DFT results

Calculations on La5Mg3 in Cmmm with DFT (r2SCAN) yield a nearest neighbours (La–Mg) of 3.38 Å and a nearest neighbours (La–La) of 3.50 Å.
Calculations on Ba3LaIrO6 in R-3c with DFT (r2SCAN) yield a nearest neighbours (Ir–O) of 2.13 Å, a nearest neighbours (La–O) of 2.42 Å and a nearest neighbours (Ba–O) of 2.73 Å.
Calculations on LaOs2Al2B in P4/mmm with DFT (r2SCAN) yield a nearest neighbours (Os–B) of 2.12 Å, a nearest neighbours (Os–Al) of 2.56 Å and a nearest neighbours (La–B) of 2.83 Å.
Calculations on PtTl2 in I4/mcm with DFT (r2SCAN) yield a nearest neighbours (Pt–Pt) of 2.82 Å and a nearest neighbours (Pt–Tl) of 2.96 Å.
Calculations on La2Mn2Ge2C in C2/m with DFT (r2SCAN) yield a nearest neighbours (Mn–C) of 1.94 Å, a nearest neighbours (Mn–Ge) of 2.55 Å and a nearest neighbours (La–C) of 2.74 Å.
With DFT (r2SCAN), we obtain for NaNiPS4 in I4/mcm a nearest neighbours (P–S) of 2.05 Å, a nearest neighbours (Ni–S) of 2.21 Å and a nearest neighbours (Na–S) of 3.11 Å.
With DFT (r2SCAN), we obtain for Ti5MoBi2 in I4/mmm a nearest neighbours (Ti–Ti) of 2.78 Å, a nearest neighbours (Ti–Mo) of 2.84 Å and a nearest neighbours (Ti–Bi) of 2.95 Å.
Calculations on ScTi2AuN in P4/mmm with DFT (r2SCAN) yield a nearest neighbours (Ti–N) of 2.06 Å, a nearest neighbours (Sc–N) of 2.18 Å and a nearest neighbours (Sc–Au) of 2.92 Å.
With DFT (r2SCAN), we obtain for BaSc2Pd9 in R-3m a nearest neighbours (Pd–Pd) of 2.58 Å, a nearest neighbours (Sc–Pd) of 3.05 Å and a nearest neighbours (Ba–Pd) of 3.10 Å.
With r2SCAN+rVV10, we obtain for TaVSe4 in C2/m a nearest neighbours (V–Se) of 2.53 Å and a nearest neighbours (Ta–Se) of 2.57 Å.
Calculations on HfTiON2 in I4mm with DFT (r2SCAN) yield a nearest neighbours (Ti–O) of 1.78 Å, a nearest neighbours (Hf–O) of 1.97 Å and a nearest neighbours (Ti–N) of 2.05 Å.
With r2SCAN+U, we obtain for BaCu(SeO3)2 in Pmn21 a nearest neighbours (Se–O) of 1.67 Å, a nearest neighbours (Cu–O) of 1.94 Å and a nearest neighbours (Ba–O) of 2.77 Å.
Calculations on NaNpO2(AsO4) in P-1 with r2SCAN+U yield a nearest neighbours (As–O) of 1.68 Å, a nearest neighbours (Np–O) of 1.77 Å and a nearest neighbours (Na–O) of 2.29 Å.
With DFT (r2SCAN), we obtain for La2TcPt3Si4 in P-4m2 a nearest neighbours (Pt–Si) of 2.45 Å, a nearest neighbours (Tc–Si) of 2.46 Å and a nearest neighbours (La–Si) of 3.23 Å.
With DFT (r2SCAN), we obtain for YPtSi3 in I4mm a nearest neighbours (Pt–Si) of 2.36 Å and a nearest neighbours (Y–Si) of 3.10 Å.
With DFT (r2SCAN), we obtain for CoIrGaAl in P4mm a nearest neighbours (Co–Ga) of 2.47 Å, a nearest neighbours (Co–Al) of 2.50 Å and a nearest neighbours (Ir–Al) of 2.58 Å.
With r2SCAN+rVV10, we obtain for Ag14Mn2Te9 in P-1 a nearest neighbours (Mn–Te) of 2.73 Å, a nearest neighbours (Ag–Te) of 2.76 Å and a nearest neighbours (Ag–Ag) of 2.87 Å.
With DFT (r2SCAN), we obtain for Ag2AsO4 in Fddd a nearest neighbours (As–O) of 1.70 Å and a nearest neighbours (Ag–O) of 2.20 Å.
Calculations on K3AuSn4 in Pmmn with DFT (r2SCAN) yield a nearest neighbours (Au–Sn) of 2.79 Å and a nearest neighbours (K–Au) of 3.36 Å.
With r2SCAN+U, we obtain for Ag3FeCl2F6 in C2/m a nearest neighbours (Fe–F) of 1.89 Å, a nearest neighbours (Ag–F) of 2.25 Å and a nearest neighbours (Ag–Cl) of 2.43 Å.
With DFT (r2SCAN), we obtain for AcCrO4Cl in C2/m a nearest neighbours (Cr–O) of 1.61 Å, a nearest neighbours (Ac–O) of 2.55 Å and a nearest neighbours (Ac–Cl) of 2.92 Å.
Calculations on HfAg3 in P4/nmm with DFT (r2SCAN) yield a nearest neighbours (Ag–Ag) of 2.87 Å and a nearest neighbours (Hf–Hf) of 3.03 Å.
Calculations on LaPd2Zn5 in Immm with DFT (r2SCAN) yield a nearest neighbours (Pd–Zn) of 2.48 Å and a nearest neighbours (La–Pd) of 3.11 Å.
With DFT (r2SCAN), we obtain for Sc3TiNi8 in R3m a nearest neighbours (Ni–Ni) of 2.38 Å, a nearest neighbours (Sc–Ni) of 2.76 Å and a nearest neighbours (Ti–Ni) of 2.79 Å.
With DFT (r2SCAN), we obtain for Co2Pt in C2/m a nearest neighbours (Co–Co) of 2.40 Å and a nearest neighbours (Co–Pt) of 2.61 Å.
Calculations on SrCo2In5 in Immm with DFT (r2SCAN) yield a nearest neighbours (Co–In) of 2.56 Å and a nearest neighbours (Sr–Co) of 3.57 Å.
With DFT (r2SCAN), we obtain for Fe3Ni3Pt2 in Pmmm a nearest neighbours (Fe–Ni) of 2.57 Å, a nearest neighbours (Ni–Ni) of 2.58 Å, a nearest neighbours (Ni–Pt) of 2.59 Å and a nearest neighbours (Fe–Fe) of 2.60 Å.
Calculations on RbPoS3 in P-1 with r2SCAN+rVV10 yield a nearest neighbours (S–S) of 2.10 Å, a nearest neighbours (Po–S) of 2.46 Å and a nearest neighbours (Rb–S) of 3.30 Å.
With DFT (r2SCAN), we obtain for LaBiO3 in P21/c a nearest neighbours (Bi–O) of 2.13 Å and a nearest neighbours (La–O) of 2.30 Å.
With DFT (r2SCAN), we obtain for CaPdAuGe2 in I-4m2 a nearest neighbours (Ge–Ge) of 2.47 Å, a nearest neighbours (Au–Ge) of 2.55 Å, a nearest neighbours (Pd–Ge) of 2.55 Å and a nearest neighbours (Ca–Ge) of 3.33 Å.
Calculations on K2Au2PuTe4 in C2/m with r2SCAN+rVV10 yield a nearest neighbours (Au–Te) of 2.75 Å, a nearest neighbours (Pu–Te) of 3.09 Å and a nearest neighbours (K–Te) of 3.46 Å.
Calculations on EuScO3 in Pnma with DFT (r2SCAN) yield a nearest neighbours (Sc–O) of 2.09 Å and a nearest neighbours (Eu–O) of 2.27 Å.